B3 Ga1 N2 P2 (P3m1, No. 156) by DFT (PBEsol) → formation energy per atom -0.35 eV per atom
Be2 Mg1 P2 (P$\bar{3}$m1, No. 164) by DFT (LDA) → Voigt–Reuss–Hill shear modulus 62.55 GPa, Hill-averaged Young's modulus 154.5 GPa, elastic stiffness c11 210.1 GPa, elastic stiffness c12 49.47 GPa, elastic stiffness c13 41.23 GPa
Al1 La1 Lu1 O6 Sc1 (R3, No. 146), at the lattice parameters of ScLaBiAlO$_{6}$ by DFT (LDA) → directional harmonic mean hole mass ⟨1/m$_{h}$*⟩⁻¹ 1.065 m0
In3GaAs4 (Pmm2) by DFT (PBEsol) → a-axis length 4.226 Å, b-axis length 8.480 Å, length of lattice vector c 5.982 Å, crystallographic density D$_{x}$ 5.529 g/cm3, mean NN distance 2.548 Å
ScCu2AlO4 (P-3m1) by GW (G0W0@PBE) → theoretical minimum direct band gap 3.522 eV
InAlSb2 (P3m1), -1% biaxial strain in the (0001) plane by DFT (PBEsol) → theoretical minimum direct band gap 0.421 eV
Re1 W1 (Cmmm, No. 65), biaxial ε$_{∥}$ = -1%, (100) plane by SevenNet-l3i5 (machine-learned potential) (remark: without LO-TO splitting) → highest optical phonon frequency at Γ 222 cm-1
La1 O4 Ta1 (P$\bar{4}$m2, No. 115) by DFT (PBEsol) → formation energy per atom -2.96 eV per atom